At the DFT-PBE level, Al2AsSb (space group P3m1) shows a shear modulus (VRH average) of 32.32 GPa, a Young's modulus E in the Hill approximation of 81.34 GPa, a single-crystal elastic constant C11 of 102.5 GPa, a single-crystal elastic constant C12 of 36.31 GPa, a single-crystal elastic constant C13 of 26.52 GPa and a single-crystal elastic constant C33 of 121.0 GPa.

According to DFT-PBEsol, BeSiP2 (space group R3m) has a shear modulus (VRH average) of 66.96 GPa, a Young's modulus E in the Hill approximation of 162.4 GPa, a single-crystal elastic constant C11 of 195.7 GPa, a single-crystal elastic constant C12 of 55.13 GPa and a single-crystal elastic constant C13 of 38.83 GPa.